[r²SCAN+rVV10] GeTaTe4 (space group Cmc2_1, No. 36): occupied Te 5s band center relative to the Fermi level = -11.59 eV, tellurium 5p occupation number per atom = 4.1, occupied Te 5p band center relative to the Fermi level = -3.31 eV
[DFT (r2SCAN)] TlLuSiS4 (space group P2_12_12_1, No. 19): zz component of the Si electric-field-gradient tensor in its principal axis system = -1.03 ×10²¹ V/m², asymmetry parameter of the electric field gradient at Si = 0.68
[r²SCAN+rVV10 shifted to the HSE06 gap] Li2HPO3·H2O (space group P21/c): long-wavelength index of refraction = 1.54, ion-clamped dielectric constant = 2.36, 589 nm refractive index = 1.55, long-wavelength birefringence = 0.026, optical birefringence at 589 nm = 0.026, Abbe number Vd = 73
[r²SCAN+rVV10] Rb2MnSe3 (space group Cmcm): transport spin polarization = 100 %
[DFT (r2SCAN)] LaEu3V4O16 (space group C222): heat of formation = -3.1 eV atom⁻¹
[DFT (r2SCAN)] AgAsSe (space group P21): absorption cross section per particle volume (C_abs/V) for a small sphere immersed in water, 400 to 700 nm = 6.8 μm²/μm³, absorption cross section per particle volume (C_abs/V) for a small sphere immersed in water, 700 to 1350 nm = 1.9 μm²/μm³
[DFT (r2SCAN)] Sr2Ir3Al9 (space group C2/c): zz component of the Sr electric-field-gradient tensor in its principal axis system = -1.70 ×10²¹ V/m², asymmetry parameter of the electric field gradient at Sr = 0.41, magnitude of CQ(Sr) = 12.5 MHz, highest zero-field quadrupole resonance frequency of the Sr nuclei = 2.06 MHz
[r²SCAN+rVV10] KSrSb (space group P4/nmm, No. 129): electron effective mass in the ab plane = 0.29 m_e, me*[001] = 0.46 m_e
[DFT (r2SCAN)] Cu3Au4Zn2 (space group C2/m, No. 12): shear modulus = 37.6 GPa, elastic modulus (E) = 104 GPa, negative ratio of transverse to axial strain = 0.38, theoretical density = 13.9 g/cc, inverse volume compressibility = 148 GPa, A^U = 1.1
[DFT (r2SCAN)] Ni5SiP (space group P4/mmm): zz component of the Si electric-field-gradient tensor in its principal axis system = -0.58 ×10²¹ V/m², asymmetry parameter of the electric field gradient at Si = 0.00, zz component of the P electric-field-gradient tensor in its principal axis system = 1.99 ×10²¹ V/m², asymmetry parameter of the electric field gradient at P = 0.00
[DFT (r2SCAN)] Rh4PdGa3 (space group P4/mmm, No. 123): shear modulus = 70.0 GPa, elastic modulus (E) = 189 GPa, negative ratio of transverse to axial strain = 0.35, theoretical density = 10.9 g/cc, inverse volume compressibility = 210 GPa, A^U = 1.2
[DFT (r2SCAN)] TlReO4 (space group P21/c): mean Bader charge on thallium atoms = 0.90 e, mean Bader charge on rhenium atoms = 2.92 e, mean Bader charge on oxygen atoms = -0.95 e
[r²SCAN+rVV10] Cs2NaMg2H7 (space group I4/mmm, No. 139): heat of formation = -0.3 eV atom⁻¹
[DFT (r2SCAN)] SrMg5Sn3 (space group Cmcm, No. 63): Re(ε) at 633 nm = 24, absorptive part ε2 of the complex permittivity for 633 nm light = 31
[DFT (r2SCAN)] ScHfFe2 (space group Fm-3m): largest local spin moment inside an integration sphere = 2.01 Bohr magnetons
[hybrid DFT (HSE06)] Ca2AgSbO6 (space group P2_1/m, No. 11): calculated smallest direct gap = 1.78 eV, calculated Eg (with SOC) = 1.76 eV, calculated smallest same-k valence-to-conduction gap with SOC = 1.79 eV